DFT results

Q: What does rev-vdW-DF2 give for WF6 adsorbed on bare TiN(100) (coverage 0.86 per nm², intact) (remark: the same calculation in r2SCAN+rVV10 missed its lab check)?
A: The adsorption energy (negative if bound) is -2.95 eV.

Task: estimate the one-shot HSE06 on r²SCAN+rVV10 orbitals and geometries result for a free-standing (11-20) film of 3 cation layers cut from α (corundum, R-3c) Al2O3 (indexed on a 4.8 × 4.8 × 13.0 Å cell, bare) (remark: not checked against measurements; it may have no barrier to the lower form; only metastable; the k-mesh can miss a band edge).
Answer: electron affinity (from the bulk band edge, mean of both faces) 1.60 eV

Q: What does r²SCAN give for Cl at the Σ9 (221)[11̄0] symmetric tilt grain boundary in fcc Ir (Ir-site substitution, solute areal density 4.51 nm⁻²) (remark: the solute changed the boundary's structure)?
A: The shortest Cl-Ir distance is 2.33 Å, the shortest Cl-Cl distance is 2.72 Å, the Bader charge of the Cl solute is -0.36 e and the expansion normal to the boundary, relative to the clean one is 0.10 Å.

Q: What does r²SCAN+rVV10 give for one W atom on free-standing graphene with a single C vacancy, at 4% biaxial tension (where it lands, in a periodic sheet of 71 atoms)?
A: The work function (on the atom's side) is 4.03 eV.

Task: estimate the r²SCAN ΔSCF result for N on O's site next to N on O's site in beta-Ga2O3 in C2/m (charge +2, on the O site with 3 Ga at 1.84 to 1.94 Å, atom: N with 1 N at 1.25 Å and 2 Ga at 1.99 to 2.18 Å, part of the defect) (remark: such values missed their lab check).
Answer: initial-state part of the N 1s shift (relative to N on O's site at charge -1) 4.90 eV

Q: What does harmonic transition-state theory on RPBE//rev-vdW-DF2 give for SiHCl* -> SiH* + Cl* on IrSi(011) with Si termination, in the b < a < c setting (remark: no saddle, as the path falls straight to the products)?
A: The log10 of the forward rate constant in s⁻¹ (200 °C) is 9.4, the log10 of the forward rate constant in s⁻¹ (300 °C) is 10.0, the log10 of the forward rate constant in s⁻¹ (400 °C) is 10.3 and the log10 of the backward rate constant in s⁻¹ (300 °C, per site at unit coverages) is 8.5.

Q: What does a mean-field microkinetic model on optB88-vdW//rev-vdW-DF2 (worse than guessing on published processes) give for thermal ALD of RhSi on silicon-terminated RhSi(011) (MnP structure type, b < a < c) with dicarbonyl(cyclopentadienyl)rhodium(I) as the precursor followed by Si₃H₈ as the co-reactant (doses: 10 Pa for 2 s then 100 Pa for 10 s, with 5 s purges) (remark: this model missed its lab check; the model has no sink for the precursor's carbon, so any that stays limits growth; self-limited growth, with solid SiC favoured)?
A: The net Rh growth per cycle (300 °C) is 1.6 atoms/nm² and the net Si growth per cycle (300 °C) is 2.1 atoms/nm².

Task: estimate the LAK on r²SCAN geometries result for InGaZnO4 (R3m) with Ge on 11.1% of the Zn sites (1.4×10²¹ cm⁻³) (crystal with Ga and Zn in separate layers, periodic array of neutral dopants, at the undoped r2SCAN lattice, no spin-orbit coupling) (remark: not checked against measurements).
Answer: Fermi level above the conduction band edge (undoped host with as many electrons in jellium) 1.855 eV